compound, theory, calculated band gap [eV], measured
r-boron monosulfide, PBE0, 3.67, "optical gap = 3.1 eV (rhombohedral (r-BS), powder, absorption onset at 400 nm, p-type, UV-vis absorption)"